{"formula": "Na2TlSb", "sg": "Fm-3m", "xc": "r2SCAN+rVV10", "enthalpy of formation [eV atom⁻¹]": -0.41}
{"formula": "trigonal Y₆ZnGe₂S₁₄", "sg": "P3", "xc": "r2SCAN", "magnetization M [μB/atom]": 0.00}
{"formula": "triclinic SrPo", "sg": "P1", "case": "no spin", "xc": "r2SCAN", "computed band gap [eV]": 0.50}
{"formula": "monoclinic Zn₂GeSiN₄", "sg": "P2₁", "xc": "a fit to the RPA's screening (on r2SCAN's bands)", "range-separation parameter [Å⁻¹]": 1.43}
{"formula": "monoclinic La₂Pd₂Al", "sg": "C2/c", "xc": "r2SCAN", "magnetization M [μB/atom]": 0.00}
{"formula": "rhombohedral CO₂", "sg": "R3̄c", "xc": "r2SCAN+rVV10", "bulk modulus [GPa]": 11, "experiment": "CO2 (I, Pa-3): bulk modulus = 6 GPa (high-pressure phase, zero-pressure value)"}
{"formula": "wurtzite-kesterite Cu₂ZnSiS₄", "xc": "HSE06", "valence band complexity factor Nv*K* from HSE06": 1.3, "minimum effective mass of holes over all directions at the HSE06 level [m0]": 1.19, "largest eigenvalue of the HSE06 hole effective mass tensor [m0]": 1.82, "HSE06 minimum direct VB1–VB2 splitting near the VBM [eV]": 0.02, "assured hole complexity factor calculated with the HSE06 hybrid functional": 1.2, "assured hole DOS mass mdh calculated with the HSE06 hybrid functional [m0]": 1.39}
{"formula": "TbRuGa3", "sg": "Pm-3m", "case": "(100) surface", "xc": "r2SCAN", "surface energy [J/m2]": 1.52}
{"formula": "orthorhombic BaLu₂O₄", "sg": "Pnma", "xc": "r2SCAN+rVV10", "V/N [Å³/atom]": 14.7}
{"formula": "Y4ZrN5", "sg": "C2/m", "xc": "r2SCAN", "calculated density [g/cm3]": 6.13, "E_hull (compound itself excluded from the hull) [meV per atom]": 2, "cohesion energy [eV atom⁻¹]": 6.58, "DOS at EF [per eV per atom]": 0.14}
{"formula": "SnSiTe3", "sg": "P-31m", "xc": "HSE06", "computed band gap [eV]": 0.00}
{"formula": "TiB", "sg": "Pnma", "xc": "r2SCAN", "bulk modulus [GPa]": 216}
{"formula": "tetragonal Ni₄₇PtCu₁₆", "sg": "I4/mmm", "xc": "r2SCAN", "bulk modulus [GPa]": 206}
{"formula": "orthorhombic CsHgScTe₃", "sg": "Cmcm", "xc": "G0W0 with spin-orbit coupling", "computed band gap [eV]": 1.70}
{"formula": "monoclinic CdZn₂Se₃", "sg": "Cc", "case": "Tl(Zn) center", "xc": "the study of a defect (r2SCAN+rVV10, against HSE06's band edges, with one trapped carrier's self-interaction removed)", "E_f(defect) at EF = (EV + EC)/2 for the most favorable chemical potentials [eV]": 0.50}
{"formula": "orthorhombic Cs₃Hg₄", "sg": "Immm", "case": "(107) surface", "xc": "r2SCAN+rVV10", "surface energy [J/m2]": 0.25}